Calculated properties

a shorted capacitor of polar (Pca21) Hf0.5Zr0.5O2 (001) between W(110) electrodes, 8 cation planes thick, ordered alloy, bcc W strained to fit the film, abrupt single-domain model, polarization counted from cubic fluorite, with Zr in place of all the outermost cations at its top interface, polarized away from the top interface, planes counted from the interface that the polarization points away from / r2SCAN+rVV10 (remark: not checked against measurements) / density of states at the Fermi level in cation plane 1: 0.090 per eV per cation / density of states at the Fermi level in cation plane 2: 0.0058 per eV per cation / density of states at the Fermi level in cation plane 3: 0.00028 per eV per cation / density of states at the Fermi level in cation plane 4: 2.3e-05 per eV per cation / density of states at the Fermi level in cation plane 5: 4.9e-05 per eV per cation / density of states at the Fermi level in cation plane 6: 0.00059 per eV per cation
slab of hexagonal wurtzite Al0.67Sc0.33N(0001) in contact on both sides with the (0001) surface of short-circuited ruthenium electrodes, 8 cation planes thick, ordered alloy with zigzag chains of the rarer cation, hcp Ru strained to fit the film, abrupt single-domain model, with 1/3 N removed for each outermost cation at its top interface, polarized away from the top interface, planes counted from the interface that the polarization points away from / r2SCAN+rVV10 (remark: not checked against measurements) / density of states at the Fermi level in cation plane 1: 0.061 per eV per cation / density of states at the Fermi level in cation plane 2: 0.0054 per eV per cation / density of states at the Fermi level in cation plane 3: 0.00059 per eV per cation / density of states at the Fermi level in cation plane 4: 0.00011 per eV per cation / density of states at the Fermi level in cation plane 5: 0.00035 per eV per cation / density of states at the Fermi level in cation plane 6: 0.0013 per eV per cation
short-circuited Pt/o-Hf0.5Zr0.5O2/Pt heterostructure (polar Pca2_1 phase, all layers (111)-oriented), 6 cation planes thick, ordered alloy, fcc Pt strained to fit the film, abrupt single-domain model, polarization counted from cubic fluorite, with 1 O added for each outermost cation at its top interface, polarized away from the top interface, planes counted from the interface that the polarization points away from / r2SCAN+rVV10 (remark: not checked against measurements; an electrode reconstructed) / density of states at the Fermi level in cation plane 1: 0.012 per eV per cation / density of states at the Fermi level in cation plane 2: 0.00089 per eV per cation / density of states at the Fermi level in cation plane 3: 4.8e-05 per eV per cation / density of states at the Fermi level in cation plane 4: 0.00011 per eV per cation / density of states at the Fermi level in cation plane 5: 0.0020 per eV per cation / density of states at the Fermi level in cation plane 6: 0.031 per eV per cation
a shorted capacitor of polar (Pca21) Hf0.5Zr0.5O2 (001) on Ti-ended TiN(111) and under Pd(111), 8 cation planes thick, ordered alloy, rock-salt TiN and fcc Pd strained to fit the film, abrupt single-domain model, polarization counted from cubic fluorite, polarized toward the top interface, planes counted from the interface that the polarization points away from / r2SCAN+rVV10 (remark: not checked against measurements; the top electrode is strained by up to 5.4%) / density of states at the Fermi level in cation plane 1: 0.15 per eV per cation / density of states at the Fermi level in cation plane 2: 0.0050 per eV per cation / density of states at the Fermi level in cation plane 3: 0.00039 per eV per cation / density of states at the Fermi level in cation plane 4: 3.6e-05 per eV per cation / density of states at the Fermi level in cation plane 5: 4.6e-05 per eV per cation / density of states at the Fermi level in cation plane 6: 0.00067 per eV per cation